Calculated properties

compound; symmetry; case; functional; remark; result; experiment
hcp cobalt; -; -; PBEsol; -; "lattice constant a 2.458 Å; lattice constant c 3.968 Å"; a = 2.5, c = 4.1 Å (hexagonal)
Al4Ga3La2Zn; P-4m2, no. 115; substitutional Si on the Ga site (Si_Ga) (5-fold site), 1 in every 12 substituted; r2SCAN; -; "lattice constant a 4.375 Å; lattice constant c 10.59 Å; mean distance from the doped site to its 5 nearest neighbours 2.573 Å; change in volume per atom -0.164 %"; -
AgGa8Mg2; P4/mmm, no. 123; -; r2SCAN; -; "lattice constant a 4.098 Å; lattice constant c 11.96 Å"; -
O3TiV; R32, no. 155; -; r2SCAN; -; "lattice constant a 5.006 Å; lattice constant c 14.09 Å"; -
InPt2ScSr; I-4m2, no. 119; substitutional W on the Sc site (W_Sc), 1 in every 5 substituted; r2SCAN; -; "lattice constant a 4.352 Å; lattice constant c 11.91 Å; mean distance from the doped site to its 8 nearest neighbours 2.831 Å; change in volume per atom -1.393 %"; -
Hf2TiN2O3; Amm2; -; HSE06; -; "lattice constant a 10.46 Å; lattice constant b 3.927 Å; lattice constant c 10.22 Å"; -
O9Pb3TiZr2; Cm, no. 8; substitutional Bi on the Pb site (Bi_Pb) (7-fold site), 1 in every 9 substituted; r2SCAN; -; "lattice constant a 5.791 Å; lattice constant b 17.31 Å; lattice constant c 4.215 Å; mean distance from the doped site to its 7 nearest neighbours 2.535 Å; change in volume per atom 0.401 %"; -
Ag12Sb3Sn; Fmm2, no. 42; -; r2SCAN; doubtful: the k-mesh, or the interpolation on it, may be too coarse; "lattice constant a 9.648 Å; lattice constant b 12.13 Å; lattice constant c 10.55 Å"; -
LaZr2CrN4; P21/m; P substituting for N (next to 1 Cr), 1 in 16; r2SCAN; -; "lattice constant a 3.294 Å; lattice constant b 11.49 Å; lattice constant c 5.937 Å; mean distance from the doped site to its nearest neighbour 2.154 Å; change in volume per atom 4.535 %"; -
Co2Pd5Ni4; P2/m; Zn substituting for Co, 1 in 6; PBEsol; -; "lattice constant a 6.607 Å; lattice constant b 2.604 Å; lattice constant c 8.154 Å; mean distance from the doped site to its 11 nearest neighbours 2.493 Å; change in volume per atom 0.476 %"; -
hexagonal GaInO3; P6_3/mmc, no. 194; substitutional Co on the Ga site (Co_Ga), 1 in every 8 substituted; r2SCAN; -; "lattice constant a 3.321 Å; lattice constant c 12.06 Å; mean distance from the doped site to its 5 nearest neighbours 1.947 Å; change in volume per atom 0.133 %"; -
Cu5Pt3; R-3m, no. 166; -; r2SCAN; -; "lattice constant a 5.367 Å; lattice constant c 12.67 Å"; -
Co3Zn; P-6m2; -; r2SCAN; -; "lattice constant a 2.528 Å; lattice constant c 8.195 Å; density 8.866 g/cm³; mean distance to the nearest neighbour 2.463 Å; shortest distance between two atoms 2.442 Å"; -
MoO6TiV2; R3, no. 146; substitutional Ta on the Ti site (Ta_Ti), 1 in every 4 substituted; r2SCAN; doubtful; "lattice constant a 5.049 Å; lattice constant c 14.44 Å; mean distance from the doped site to its 6 nearest neighbours 2.005 Å; change in volume per atom 1.371 %"; -
Cu4NaS4; P-3m1, no. 164; -; r2SCAN; -; "lattice constant a 3.795 Å; lattice constant c 12.05 Å; density 4.479 g/cm³; mean distance to the nearest neighbour 2.288 Å; shortest distance between two atoms 2.097 Å"; a = 3.83, c = 12.07 Å
Ba2SrAu; P4/mmm; -; r2SCAN; -; "lattice constant a 4.087 Å; lattice constant c 10.91 Å"; -
Mo4WAl; C2/m; -; r2SCAN; -; "lattice constant a 9.893 Å; lattice constant b 3.146 Å; lattice constant c 6.315 Å; density 10.61 g/cm³; mean distance to the nearest neighbour 2.689 Å; β of the conventional cell 108.8 °"; -
IrSF; R3m; -; r2SCAN+D3(BJ); -; "lattice constant a 3.342 Å; lattice constant c 14.71 Å"; -
Z-phase CrNNb; -; substitutional Al on the Cr site (Al_Cr), 1 in every 8 substituted; r2SCAN; -; "lattice constant a 3.023 Å; lattice constant c 7.349 Å; mean distance from the doped site to its nearest neighbour 2.093 Å; change in volume per atom 0.825 %"; -
Fe3Sn; P6_3/mmc, no. 194; substitutional Si on the Sn site (Si_Sn), 1 in every 6 substituted; PBEsol; -; "lattice constant a 5.274 Å; lattice constant c 4.243 Å; mean distance from the doped site to its 12 nearest neighbours 2.577 Å; change in volume per atom -3.080 %"; -
L10 IrV; P4/mmm, no. 123; -; r2SCAN; -; "lattice constant a 2.737 Å; lattice constant c 3.641 Å"; a = 2.74, c = 3.68 Å (tetragonally distorted CsCl type)
CuGe3Pd4Sr2; C222, no. 21; substitutional Ag on the Pd site (Ag_Pd) (site 2 of 3), 1 in every 12 substituted; r2SCAN; -; "lattice constant a 6.173 Å; lattice constant b 6.183 Å; lattice constant c 10.24 Å; mean distance from the doped site to its 4 nearest neighbours 2.625 Å; change in volume per atom 0.602 %"; -
Zr3Au2Al; Fd-3m; Li substituting for Au, 1 in 8; r2SCAN; -; "lattice constant a 12.33 Å; mean distance from the doped site to its 12 nearest neighbours 2.872 Å; change in volume per atom -0.632 %"; -
AlAs3In2; Pm, no. 6; substitutional Fe on the Al site (Fe_Al) (site 1 of 2), 1 in every 4 substituted; r2SCAN; -; "lattice constant a 7.296 Å; lattice constant b 4.220 Å; lattice constant c 10.29 Å; mean distance from the doped site to its 4 nearest neighbours 2.467 Å; change in volume per atom -0.142 %"; -
As3In7P4; R3m, no. 160; -; r2SCAN; -; "lattice constant a 4.236 Å; lattice constant c 72.67 Å"; -
LaYTa2O8; C2; Zr substituting for Ta (site 1 of 2), 1 in 4; r2SCAN; -; "lattice constant a 7.178 Å; lattice constant b 11.19 Å; lattice constant c 5.167 Å; mean distance from the doped site to its 4 nearest neighbours 2.024 Å; change in volume per atom 0.865 %"; -
Al3As2InP2; R3m, no. 160; substitutional Se on the P site (Se_P) (site 3 of 4), 6.25% Se doping; r2SCAN; -; "lattice constant a 4.024 Å; lattice constant c 78.79 Å; mean distance from the doped site to its 4 nearest neighbours 2.624 Å; change in volume per atom 0.232 %"; -
Ag2GaS4Sr; -; thin film exposing the (100) face, slab thickness of about 10 Å, surface indexed in the ordered cell; PBEsol; -; "lattice constant a 6.732 Å; lattice constant b 7.395 Å; mean distance to the nearest neighbour 2.399 Å; height between the outermost atoms 9.380 Å"; -
Mn7Fe; Fm-3m; Co substituting for Mn (next to 12 Mn), 1 in 28; PBEsol; -; "lattice constant a 6.910 Å; mean distance from the doped site to its 12 nearest neighbours 2.436 Å; change in volume per atom -0.365 %"; -
MoNV; P4/nmm, no. 129; -; r2SCAN; -; "lattice constant a 2.904 Å; lattice constant c 7.867 Å; density 8.053 g/cm³; mean distance to the nearest neighbour 2.063 Å; shortest distance between two atoms 2.062 Å"; -
Al3Ga3P5Sb; Cm, no. 8; -; PBEsol; -; "lattice constant a 17.14 Å; lattice constant b 3.936 Å; lattice constant c 7.873 Å"; -
Al2CNTa4; P-3m1, no. 164; substitutional P on the N site (P_N), 1 in every 4 substituted; r2SCAN; -; "lattice constant a 3.056 Å; lattice constant c 14.25 Å; mean distance from the doped site to its 6 nearest neighbours 2.348 Å; change in volume per atom 2.949 %"; -